Computed values

We ran ωB97M-V//r2SCAN+rVV10 on the reaction Hf* + 4 F* + 3 H2(g) → Hf vacancy + HfH3F(g) + 3 HF(g) at a top Hf atom (originally bonded to 5 F and 1 O) on a-HfO2 surface, F surface density 6.7 nm⁻² (surface area of 1.19 nm² per cell) (remark: r2SCAN+rVV10 missed its lab check on which materials etch; one patch of a glass that a learned potential made; the surface is metastable, as it has a lower form) and found that its energy of the overall reaction per atom removed is 11.02 eV.
When the polar Pca2₁ phase of Hf0.5Zr0.5O2 with 18.8 cat.% Lu and compensating vacancies on 4.69% of O sites (unstressed, disorder represented by a single Hf13Zr13Lu6O61 quasirandom cell) is calculated with r²SCAN (remark: not checked against measurements; the polar phase is strongly distorted), the cell parameter a is 5.252 Å, the unit-cell edge b is 5.091 Å and the cell length c is 5.132 Å.
When polar orthorhombic (Pca21) ZrO2 with Dy on 6.25% of the cation sites and compensating vacancies on 1.56% of the O sites (stress-free, one quasi-random Zr30Dy2O63 cell, lowest unconstrained path found for polarization reversal in 32 formula units) is calculated with PBEsol (remark: not checked against measurements), the transition-state energy for polarization switching, relative to the initial polar state is 27.4 meV per formula unit.
We ran r2SCAN+rVV10 on Pca2₁ Hf0.5Zr0.5O2 with 6.25% Ge on the cation sites (ε = -3% (biaxial), (001) film, Hf15Zr15Ge2O64 SQS supercell, uniform P reversal, oxygen moving across the cation planes via a Pbcm structure) (remark: this method missed its lab check; real films switch at far lower fields) and found that its Ec,int from the path's maximum slope, forward direction is 16.2 MV/cm and its intrinsic coercive field from the maximum slope of the switching path, backward is 12.7 MV/cm.
We ran PW6B95-D3(BJ)//ωB97X-D3(BJ) on the encounter complex in the gas-phase protolytic reaction of RhCl(PF3)2 with N2H4 yielding Rh(NH2NH)(PF3)2 and HCl (spin-zero state) (remark: not checked against measurements) and found that its enthalpy change from the free reactants at 298 K is -150.3 kJ/mol.
We ran ωB97X-D3(BJ) on the gas-phase addition MoO2Br2 + Si2H6 → MoO(SiH3O)(SiH3)Br2 and found that its Hirshfeld atomic charge on molybdenum in reactant 1 is 0.83 e, its Si-Si bond length (reacting bond, second reactant) is 2.33 Å, its second-reactant Si–Si Mayer bond order for the bond that reacts is 0.95 and its reaction-site Si charge in the second reactant from Hirshfeld population analysis is 0.2 e.
We ran r²SCAN on lanthanum incorporated on the indium sublattice (La_In) in zinc-blende indium(III) phosphide (F-43m) (electrically neutral) and found that its d_La–P (4 nearest P) is 2.81 Å and its harmonic lanthanum–phosphorus stretch constant for the 4 closest phosphorus atoms is 5.8 eV/Å².
We ran a collision-limit estimate on PBE0-D3(BJ) on the gas-phase reaction Ti(MeCp)(NEtMe)3 → Ti(MeCp)(NEtMe)2 + NEtMe (remark: not checked against measurements) and found that its upper limit of log10 k∞ (k∞ in s⁻¹) at 200 °C is -7.2, its upper limit of log10 k∞ (k∞ in s⁻¹) at 300 °C is -2.2 and its upper limit of log10 k∞ (k∞ in s⁻¹) at 400 °C is 1.2.
When the dissociation step *Mo(CH2CHCH2)(CO)2 → *Mo(CH2CHCH2)(CO) + *CO on the (321) facet of Mo is calculated with r2SCAN+rVV10//rev-vdW-DF2 (remark: the same calculation in rev-vdW-DF2 missed its lab check; the saddle has no imaginary mode on a rigid slab), the activation barrier relative to the adsorbed reactant is 0.53 eV.
We ran optB88-vdW//r2SCAN+rVV10 on the reaction EtOH → OEt* + H* (by O-H scission, opening one of the surface's Si-O bonds; EtOH = ethanol) on amorphous SiO2 film surface with an areal OH density of 4.1/nm² (A = 1.45 nm² per cell) (remark: r2SCAN+rVV10 missed its lab check on barriers; a lower path may exist; one patch of a glass that a learned potential made; the slab has a lower form) and found that its activation barrier from the adsorbed state is 1.47 eV and its ETS relative to the separated reactants is 0.36 eV.
When the gas-phase dissociation Ga(NEt2)2 → Ga(NEt2) + NEt2 is calculated with B2GP-PLYP-D3(BJ)//ωB97X-D3(BJ) (remark: not checked against measurements), the bond dissociation energy D_0 is 1.08 eV.
When solid Cd(C11H22N2PSSe)2 (C11H22N2PSSe has SMILES CC(C)P(=S)(N=C([Se-])N1CCCC1)C(C)C) (molecular crystal, space group P-1, 2 formula units per primitive cell, an ordered model of a disordered crystal) is calculated with r2SCAN+rVV10//rev-vdW-DF2 (remark: the same calculation in rev-vdW-DF2 missed its lab check on differences between like compounds), the electronic sublimation energy (no vibrational corrections) is 235.1 kJ/mol and the subl. enthalpy (298 K, ΔE_static − 2RT approximation) is 230.1 kJ/mol.
When LaI (P63/mmc) (r2SCAN structure) is calculated with LAK + Boltzmann transport with a constant relaxation time (remark: the same calculation in r2SCAN missed its lab check on Hall coefficients for a constant mean free path; the structure isn't fully relaxed; without dispersion, so weakly bound layers or chains may lie too far apart; so anisotropic that a polycrystal's value can lie far from the mean), the low-field Hall coefficient R0 for H ∥ a at T = 295 K is -19.8 ×10⁻¹⁰ m³/C, the low-field ordinary Hall coefficient RH at 295 K for B ∥ c is -19.5 ×10⁻¹⁰ m³/C and the directionally averaged low-field Hall coefficient R0 at T = 295 K is -19.7 ×10⁻¹⁰ m³/C.
When the vacancy–aluminum complex (V_In–Al_Ga) in IGZO (P2/m) (Ga and Zn arranged in rows, -3 charge state, 6-fold oxygen-coordinated In site, bond lengths 2.15 to 2.21 Å) is calculated with r²SCAN (remark: such values missed their lab check), the ΔEB(O 1s) w.r.t. perfect bulk (initial-state approx., 1 atom, 3.2 Å from defect center) is -1.94 eV, the ΔEB(O 1s) w.r.t. perfect bulk (initial-state approx., 1 atom, 3.3 Å from defect center) is -1.70 eV, the ΔEB(O 1s) w.r.t. perfect bulk (initial-state approx., 1 atom, 3.8 Å from defect center) is -0.86 eV and the ΔEB(O 1s) w.r.t. perfect bulk (initial-state approx., 1 atom, 4.2 Å from defect center) is -1.68 eV.
We ran HSE06 (partly with r2SCAN force constants) + T-matrix and Boltzmann transport on nitrogen incorporated on the oxygen sublattice (N_O) in wurtzite zinc(II) oxide (q = -1, n_def = 1 × 10²⁰ cm⁻³, no scattering by free carriers) (remark: the same calculation in r2SCAN missed its lab check on dopants that give free carriers) and found that its mean phonon-defect scattering rate at 1.5 THz (mass perturbation only) is 0.00064 ns⁻¹, its mean phonon-defect scattering rate at 2 THz (mass perturbation only) is 0.0019 ns⁻¹, its mean phonon-defect scattering rate at 3 THz (mass perturbation only) is 0.014 ns⁻¹ and its mean phonon-defect scattering rate at 4 THz (mass perturbation only) is 0.015 ns⁻¹.
We ran transition-state theory on rev-vdW-DF2//r2SCAN+rVV10 on the reaction SnH4(g) → SnH3* + H* (dissociative adsorption; SnH3 goes to the Ge atom and H to the Si atom) at the two atoms of one dimer (bare Si and bare Ge) on Si(001)-(2×1) with all other surface sites capped by H (A = 2.36 nm² per surface cell) (remark: r2SCAN+rVV10 missed its lab check on barriers) and found that its log10 of the rate constant in s⁻¹ from the adsorbed state at 1000 °C is 11.9.
We ran RPA+rSE@PBEsol//r2SCAN+rVV10 on HF adsorption on fluorinated rutile-phase TiO2(110) (5.2 F_t and 5.2 F_br per nm²) (coverage 0.87 × 10¹⁴ cm⁻², molecular state) (remark: not checked against measurements; depends on the slab's thickness; the surface is metastable, as it has a lower form) and found that its E_slab+ads − E_slab − E_ads,free is -0.28 eV.
When an O atom (bonded to 1 In and 2 Ga; 3.91 Å from the defect) at an O vacancy holding two H (charge +2; as one H on metal and a hydroxyl; the missing O was bonded to 1 Ga and 3 Zn; nearest metals Zn at 1.8 Å, Zn at 1.9 Å, Zn at 2.1 Å, Ga at 2.4 Å and In at 3.4 Å) in amorphous In-Ga-Zn oxide (In:Ga:Zn = 1:2:1) is calculated with r²SCAN (remark: such values missed their lab check; a learned potential made the glass), the ¹⁷O C_Q is 4.47 MHz and the EFG asymmetry parameter η is 0.49.
When the F-doped (10-11)[1-210] symmetric tilt grain boundary in hcp Ru (solute concentration per unit boundary area: 1.52 nm⁻²) is calculated with PBEsol (remark: the same calculation in r2SCAN missed its lab check), the segregation energy at the most stable site, relative to the most stable site in bulk Ru (negative = bound) is -0.73 eV.
We ran r²SCAN on one N atom replacing one O atom in amorphous In-Ga-Zn oxide (In:Ga:Zn atomic ratio 5:1:6) (at an O site originally bonded to Zn at 1.97 Å, In at 2.05 Å, In at 2.12 Å, Zn at 2.33 Å, Fermi level at the conduction band minimum, against ½N2 and ½O2) (remark: a learned potential made the glass; not checked against measurements, and a related check on crystals missed; a single hole may be bound too weakly; one site in one model) and found that its defect formation energy E^f[X^q] for q = 0 is 4.52 eV.
We ran scalar-relativistic r2SCAN on an isolated system of one neutral vanadium atom and one neutral iodine atom (lowest electronic state found, unrestricted calculation) and found that its expectation value of the total spin-squared operator S² at r = 2.2 Å is 6.03.
When an O vacancy with added N near the interface of amorphous Al2O3 on amorphous InGaZnO4 (6.4 Å into the amorphous InGaZnO4 from interface 1) is calculated with HSE06 (remark: one site in one model), the net spin moment of the cell at charge 0 is 1 μB, the closest-neighbor bond length of the N atom, to Zn, charge state 0 is 2.07 Å, the net atomic charge on the N atom from IAO population analysis, charge state 0 is -0.94 e and the peak single-atom spin from Hirshfeld population analysis, on N, in the 0 charge state is 0.64 μB.
We ran optB88-vdW//rev-vdW-DF2 on the reaction N2* → 2 N* on Al/Rh-terminated RhAl(110) (remark: not checked against measurements) and found that its reaction energy with each species adsorbed separately is 0.49 eV.
When SiHF3 adsorbed on Si-terminated MnP-type RhSi(011) (axes b < a < c) is calculated with RPBE//rev-vdW-DF2 (remark: the same calculation in rev-vdW-DF2 missed its lab check), the chemisorption or physisorption energy (negative if bound) is 0.13 eV and the E_f [HF(g)/SiH4(g)/H2(g) reference] is -3.39 eV.